an extra Ir atom in hydrogenated amorphous silicon carbonitride (SiCN:H) with 39% H, charge +1, mean over cells | r²SCAN (remark: the glass is a bond-switching model) | Bader charge of Ir (at the transition state of migration) -0.39 e | strain energy of the glass (at the transition state of migration) 5.71 eV
an extra Ir atom in amorphous CaMgSi2O6, charge 0, mean over cells | r²SCAN (remark: a learned potential made the glass) | Bader charge of Ir (at the start of migration) -0.29 e | net spin moment (at the start of migration) 1 μB | distance from Ir to its nearest atom (at the start of migration) 1.93 Å | strain energy of the glass (at the start of migration) 4.41 eV